Computed values

Formula & Symmetry & System & Functional & Result \\
\hline
SrMg2Rh2 & I4/mmm & Mg-site Ca (Ca(Mg)), 10% Ca substitution & PBEsol & density of states within about 0.4 eV of the Fermi energy 0.594 states/eV per atom \\
lacunar spinel V4GaSe8 & F-43m & vanadium-site Fe (Fe(V)), 25% Fe substitution & PBEsol & density of states within about 0.4 eV of the Fermi energy 0.473 states/eV per atom; electron spin polarization in an energy window around EF -16.21 %; net spin magnetic moment per cell 3.507 Bohr magnetons; highest spin moment of any atom 1.082 Bohr magnetons \\